First-principles data

Ru grain-boundary diffusion in bcc Mo, Σ9 (114)/[11̄0] symmetric tilt boundary by RPBE (remark: the same calculation in r2SCAN missed its lab check) -> migration barrier of the Ru_Mo–V_Mo complex in the [11̄0] direction 1.24 eV, migration barrier of the Ru_Mo–V_Mo complex in the [221̄] direction 1.65 eV, Ru interstitial(cy) migration barrier along [11̄0] 1.20 eV, Ru interstitial(cy) migration barrier along [221̄] 2.06 eV